{"formula": "SnGe5Si2", "sg": "Cmm2", "xc": "vdW-DF2", "calculated energy gap [eV]": 0.00}
{"formula": "Mn2CrSn", "sg": "F-43m", "xc": "HSE03", "remark": "without LO-TO splitting", "maximum zone-center phonon frequency (no LO-TO splitting) [cm-1]": 195}
{"formula": "Na2HgBr3Cl", "sg": "Amm2", "xc": "DFT-PBEsol", "mean high-frequency relative permittivity": 3.433, "static refractive index n(0) averaged over directions": 1.853}
{"formula": "rhombohedral Y2ZnPt3", "sg": "R-3m, #166", "xc": "PET-OMat-S (machine-learned potential)", "remark": "without LO-TO splitting", "maximum zone-center phonon frequency (no LO-TO splitting) [cm-1]": 241}